formula & symmetry & system & theory & result \\
\hline
Zr$_{3}$Cl$_{4}$F$_{2}$ & - & 2D sheet & PET-MAD-S 1.6+D3(BJ) (machine-learned potential) & frequency of the highest optical mode at Γ in the computed cell 403.3 1/cm \\
TiO$_{2}$ & P3$_{2}$21 & - & DFT-PBE & frequency of the highest optical mode at Γ in the computed cell 953.0 1/cm \\
NbMoTaVS8 & Pmmm & - & SevenNet-l3i5 (machine-learned potential) & frequency of the highest optical mode at Γ in the computed cell 417.0 1/cm \\
Ti$_{2}$SiO$_{6}$ & C2 & - & PET-OMat-S (machine-learned potential) & frequency of the highest optical mode at Γ in the computed cell 1037 1/cm; energy relative to the composition-weighted average of SiO$_{2}$ and TiO$_{2}$ in their P3121 forms 2.820 meV per atom \\
TiSiN2O & Cc & - & DFT-PBEsol & frequency of the highest optical mode at Γ in the computed cell 949.4 1/cm \\
Hg$_{2}$STe & Pmn2$_{1}$ & - & MACE-MPA-0 (machine-learned potential) & frequency of the highest optical mode at Γ in the computed cell 224.6 1/cm \\
BaSrZrTiO6 & Pmm2 & - & DFT-PBE & frequency of the highest optical mode at Γ in the computed cell 747.8 1/cm \\
CdTe & - & - & DFT-PBEsol & frequency of the highest optical mode at Γ in the computed cell 147.5 1/cm \\
Cd2PbO4 & I4/mmm & - & SevenNet-l3i5 (machine-learned potential) & frequency of the highest optical mode at Γ in the computed cell 636.6 1/cm \\
HfTiSn2O8 & P3m1 & - & MACE-MPA-0 (machine-learned potential) & frequency of the highest optical mode at Γ in the computed cell 919.8 1/cm \\
Nb$_{2}$Pb$_{4}$AlScO$_{12}$ & Amm2 & - & MACE-MPA-0 (machine-learned potential) & frequency of the highest optical mode at Γ in the computed cell 849.2 1/cm \\
SnGeSb$_{2}$Se$_{5}$ & Cm & - & MACE-MPA-0 (machine-learned potential) & frequency of the highest optical mode at Γ in the computed cell 171.4 1/cm \\
Y$_{4}$S$_{3}$O$_{3}$ & Pnc2 & - & MACE-MPA-0 (machine-learned potential) & frequency of the highest optical mode at Γ in the computed cell 513.3 1/cm; energy relative to the composition-weighted average of Y$_{2}$O$_{3}$ and Y$_{2}$S$_{3}$ in their Pbcn forms 134.0 meV per atom \\
HfTiO4 & P4/nbm & - & DFT-PBE & frequency of the highest optical mode at Γ in the computed cell 732.1 1/cm \\
InAsSb$_{2}$Se$_{2}$Te$_{4}$ & Imm2 & - & PET-OMAD-S (machine-learned potential) & frequency of the highest optical mode at Γ in the computed cell 155.7 1/cm \\
SnCs$_{2}$F$_{6}$ & P$\bar{3}$m1 & - & DFT-PBE & frequency of the highest optical mode at Γ in the computed cell 516.4 1/cm \\
LaInO3 & R-3c & - & DFT-PBEsol & frequency of the highest optical mode at Γ in the computed cell 628.0 1/cm \\
Sc$_{2}$In$_{2}$AlGaN$_{6}$ & #8 & - & PET-MAD-S 1.6+D3(BJ) (machine-learned potential) & frequency of the highest optical mode at Γ in the computed cell 712.6 1/cm \\
zinc-blende SiGe & - & - & DFT (r2SCAN) & frequency of the highest optical mode at Γ in the computed cell 414.3 1/cm \\
Hf$_{2}$S$_{2}$TeSe & - & 2D sheet & DFT (r2SCAN) & frequency of the highest optical mode at Γ in the computed cell 299.9 1/cm \\
Sc$_{3}$B$_{2}$Al$_{3}$N$_{8}$ & Pm & - & PET-OMat-S (machine-learned potential) & frequency of the highest optical mode at Γ in the computed cell 1025 1/cm \\
Li$_{2}$Cs$_{2}$BrCl$_{3}$ & P$\bar{4}$m2 & - & PET-OMat-S (machine-learned potential) & frequency of the highest optical mode at Γ in the computed cell 366.2 1/cm \\
Cs2SiCl3F3 & Fmm2 & - & SevenNet-l3i5 (machine-learned potential) & frequency of the highest optical mode at Γ in the computed cell 733.7 1/cm \\
Si$_{3}$Ge & P$\bar{4}$m2 & - & PW91 & frequency of the highest optical mode at Γ in the computed cell 477.4 1/cm; alloy formation energy referenced to the Fd$\bar{3}$m phases of germanium and silicon 18.46 meV per atom \\
CsCl-type CsBr & Pm$\bar{3}$m & - & DFT-PBE & frequency of the highest optical mode at Γ in the computed cell 69.66 1/cm \\
PtPd$_{2}$Cs$_{2}$Se$_{4}$ & Fmmm & - & DFT-PBEsol & frequency of the highest optical mode at Γ in the computed cell 250.8 1/cm; energy relative to the composition-weighted average of Cs$_{2}$Pd$_{3}$Se$_{4}$ and Cs$_{2}$Pt$_{3}$Se$_{4}$ in their Fmmm forms -2.716 meV per atom \\
Si5C3 & P-43m & - & DFT-PBEsol & frequency of the highest optical mode at Γ in the computed cell 674.9 1/cm; alloy formation energy referenced to the Fd$\bar{3}$m phases of silicon and carbon 170.9 meV per atom \\
Ti$_{2}$SrBaO$_{6}$ & R3m & - & revPBE & frequency of the highest optical mode at Γ in the computed cell 766.7 1/cm \\
TiGeSi$_{2}$N$_{4}$O$_{2}$ & P1 & - & DFT-PBEsol & frequency of the highest optical mode at Γ in the computed cell 979.4 1/cm; energy relative to the composition-weighted average of GeSiN$_{2}$O and TiSiN$_{2}$O in their Cc forms 9.914 meV per atom \\
WTeMo$_{2}$O$_{12}$ & Imm2 & - & PET-MAD-S 1.6 (machine-learned potential) & frequency of the highest optical mode at Γ in the computed cell 1052 1/cm \\
NbBiSrBaO$_{6}$ & I$\bar{4}$ & - & DFT-PBEsol & frequency of the highest optical mode at Γ in the computed cell 743.1 1/cm \\
NbTaLi$_{2}$O$_{6}$ & R3 & - & DFT-PBE & frequency of the highest optical mode at Γ in the computed cell 763.2 1/cm; energy relative to the composition-weighted average of LiNbO$_{3}$ and LiTaO$_{3}$ in their R$\bar{3}$ forms 1.096 meV per atom \\